DFT results

[HSE06+D3] monoclinic LiCdI3 in C2/m, #12, free-standing 2D crystal, 2 layers: cleavage energy E_cl = 0.15 J/m²
[DFT (LDA)] orthorhombic Hf5Ga (010) in Cmmm, #65, 6.5 Å film: near-Fermi-level density of states (DOS, window half-width ≈ 0.2 eV) = 1.749 states/eV per atom
[r2SCAN+D3(BJ)] NbSiSe in P4/nmm, sheet, 1 layer: formation energy from the elements = -0.71 eV per atom
[OFR2] tetragonal BaAuAl2Ge in I4mm, #107 (remark: doubtful: it includes the strain energy of another functional's geometry): formation energy from the elements = -0.60 eV per atom
[r2SCAN+D3(BJ)+SOC] monoclinic Ge2SiC in Pm, #6, point defect V(Ge)^{0} (site 2 of 6), 24-atom cell: near-Fermi-level density of states (DOS, window half-width ≈ 0.4 eV) = 0.136 states/eV per atom
[EAM (force field)] monoclinic Co3NiCu2 in Pm, #6: cell volume per atom = 11.3 Å3/atom
[MACE-MPA-0 (machine-learned potential)] rhombohedral BaSrScBiO6 in R3, #146: highest Γ-point phonon frequency of the simulation cell = 672.8 cm^-1
[DFT (PBEsol)] cubic NaCrF6 (001) in Fm-3m, #225, 4.1 Å film: electron affinity χ = 7.05 eV